(101)-oriented alpha-cristobalite SiO$_2$ with 4.9 Q3 Si-OH surface sites per nm², band of the O-H stretch of weakly hydrogen-bonded OH bonded to Si (one mode per cell) at the reacting site after the step O-H* + Ir(MeCp)(chd) → O-Ir(chd)* + MeCpH (chd = 1,3-cyclohexadiene), supercell cross-section 1.6 nm²; r²SCAN+rVV10 (remark: the product may have lower forms); average length of the bonds undergoing the stretching vibration 0.963 Å; longitudinal interatomic force constant (Cartesian IFC) of the bond 49.5 eV/Å²; length of the H···O hydrogen bond 2.60 Å
amorphous In-Ga oxide (In:Ga = 2:1), H atom (neighbours Ga at 1.72 Å (which has 4 O), In at 1.90 Å (4 O); nearest O at 2.52 and 2.53 Å) at interstitial H (charge -1; as H on metal; nearest metals Ga at 1.7 Å, In at 1.9 Å, In at 2.9 Å, In at 3.2 Å and Ga at 3.6 Å); HSE06 on r²SCAN geometries (remark: such values missed their lab check, which had only other elements; a learned potential made the glass; usually not the lowest form at this charge); ²H NMR quadrupolar coupling parameter C_Q 0.066 MHz; η (EFG) 0.28
zinc-blende Si$_{0.5}$Ge$_{0.5}$ (F-43m), C-vacancy pair (C$_\text{Si}$–V$_\text{Ge}$), chemically ordered alloy, total spin moment of 0 μ_B in the 0 charge state and 1 μ_B in the -1 charge state; HISS (remark: the same atoms are lower as another defect; the spin is unsure; may be a broken-symmetry spin state; such values missed their lab check); lattice relaxation energy in charge state 0, starting from the relaxed structure of charge state -1 0.40 eV; S (q = 0, from the q = -1 geometry) 27; accepting-mode phonon energy ħΩ for charge state 0, along the 0/-1 configuration coordinate 15 meV; lattice relaxation energy in charge state -1, starting from the relaxed structure of charge state 0 0.23 eV; S (q = -1, from the q = 0 geometry) 16; accepting-mode phonon energy ħΩ for charge state -1, along the 0/-1 configuration coordinate 15 meV
amorphous In-Ga-Zn oxide (In:Ga:Zn = 4:1:1), O atom (bonded to 3 In and 1 Zn; 2.61 Å from the defect) at an O vacancy with one H 3.6 Å away (charge -1; as H on metal; the missing O was bonded to 2 In, 1 Ga and 1 Zn; the metals nearest to the vacant site are Zn at 1.8 Å, In at 1.8 Å, Zn at 2.5 Å, In at 2.7 Å and In at 3.5 Å); r²SCAN (remark: not checked against measurements; a learned potential made the glass; it may ionize in a larger cell; metals trap two of the electrons, and in HSE06 such forms are almost never as stable as charge +1; without the cell's charged background, about 0.2 eV higher per unit of positive charge; with the core hole its sign may differ); O 1s binding energy shift in the initial-state approximation, relative to the O mean in the pristine film -0.19 eV; initial-state contribution to the O 1s binding energy shift, referenced to the same atom with no defect present 0.21 eV
clean monoclinic ZrO$_2$(-111) surface, F atom (bonded to 2 Zr of the surface) of reacted hexafluorobutadiene (split into C4F4 (on O and Zr) and 2 × F (on Zr)), adsorption density 0.75 nm⁻²; PBEsol ΔSCF on r²SCAN+rVV10 geometries (remark: not checked against measurements; other products may be lower); core-level F 1s binding-energy shift relative to F bonded to C in gaseous C$_4$F$_6$, F-C 1.35 Å -4.64 eV
amorphous Ga-Zn oxide (Ga:Zn = 2:1), O atom (bonded to 2 Ga and 1 Zn at 1.80 to 1.92 Å), defect-free, quenched sample 5; r²SCAN (remark: such values missed their lab check; a learned potential made the glass); C_Q (e²qQ/h) of ¹⁷O 4.55 MHz; η (EFG) 0.81
initially clean Pd(111) after adsorption of 3.8 O atoms per nm², removal of one surface atom as PdO(g), 0.79 nm^2 surface supercell; r²SCAN+rVV10 (remark: not checked against measurements; an upper bound; its electronic state is in doubt; r2SCAN+rVV10's magnetism here may be an artefact); energy cost of removal at the easiest site found, with any ligands abstracted from the surface 6.25 eV
oxygen vacancy near the a-ZrO$_2$/a-Al$_2$O$_3$ interface, d = 0.6 Å from interface 1 into a-ZrO$_2$, local coordination 3 × Zr; HSE (remark: one site in one model; shallow levels aren't counted; a lower structure may be missing); stable charge state at the VBM of amorphous ZrO$_2$ 2 e; q(E$_F$ = E$_{CBM}$), a-ZrO$_2$ 0.00 e
Nb(N(CH$_3$)$_2$)5(g) + N$_2$H$_4$(g) → Nb(N(CH$_3$)$_2$)4(NH$_2$NH)(g) + HN(CH$_3$)$_2$(g); PBE0-D3(BJ)//ωB97X-D3(BJ) (remark: the same calculation in ωB97M-V missed its lab check on activation energies); ΔH‡ (298 K, singlet path, vs. separated reactants) 29.7 kJ mol⁻¹
unsupported (100) nanosheet comprising 6 cationic layers of m-HfO$_2$ (P21/c), 27 Å² surface cell, each side modified by 1 × (−3 O, +2 N); LDA on r²SCAN+rVV10 geometries (remark: not checked against measurements); magnitude of the vacuum-level offset between the two faces 0.00 eV
clean RuAl(110), ordered monolayer of the thiol C4H10S (R-SH → RS* + ½ H2, R = butyl), surface density 3.19 molecules per nm², 2 in each cell; BEEF-vdW on rev-vdW-DF2 geometries (remark: this kind of calculation missed its lab check; r2SCAN+rVV10's magnetism here may be an artefact; such changes were mostly too negative); Φ$_{coated}$ − Φ$_{uncoated}$ -1.05 eV
excess nitrogen atom in a-TaC, in one simulation cell, at the highest saddle point of the most favorable long-range diffusion path, 1.91, 1.98 and 2.00 Å from neighboring Ta atoms; r²SCAN (remark: a learned potential made the glass); q$_{Bader}$(N) -1.45 e; approximate V̄_N per atom 17.5 Å^3; maximum host-atom displacement (C atom) 0.45 Å
β-Si3N4 (P63/m), Ge on Si's site next to interstitial H, net spin 1 μB at charge -2 and 0 μB at charge -3, in a metastable form at charge -2; HSE (remark: it has rearranged away from the named sites; one charge is never the lowest (negative U); the pair isn't bound at some charges; such energies were too low in their lab check); vertical optical ionization energy, electron to the conduction band, initial charge state -3 2.64 eV; photon energy of vertical emission on hole capture at charge -3, if radiative 3.12 eV
(In, Gd)-codoped w-AlN with In on 8.33% and Gd on 8.33% of cation sites, no applied stress, one quasirandom Al$_{40}$In$_4$Gd$_4$N$_{48}$ supercell, single-domain homogeneous reversal by way of the h-BN-type structure; HSE06 on r²SCAN+rVV10 geometries (remark: 4f levels left out); theoretical band gap (at the transition state) 3.49 eV
SnS$_2$ (tin disulfide) (P-3m1), 1T polytype, shearing of (0001) planes in the [-1100] direction, other stresses allowed to relax; optB88-vdW (remark: the indices depend on the axes' setting, which may be turned 180° about c from the usual one); true shear stress τ at γ = 1.4% 0.14 GPa; true shear stress τ at γ = 3.5% 0.38 GPa; true shear stress τ at γ = 7% 0.74 GPa; true shear stress τ at γ = 10.5% 0.97 GPa; true shear stress τ at γ = 12.2% 1.01 GPa; true shear stress τ at γ = 14% 0.99 GPa
wurtzite aluminum nitride, Be-Mg pair (Be$_\text{Al}$–Mg$_\text{Al}$), ground-state structure at each charge state q; HSE (remark: its two charges lie on unlike sites or axes; not checked against measurements); (0/-1) thermodynamic transition level above the valence band edge 0.74 eV; dε(0/-1)/dP, referenced to the VBM -18 meV/GPa; d[E$_C$ − ε(0/-1)]/dP 62 meV/GPa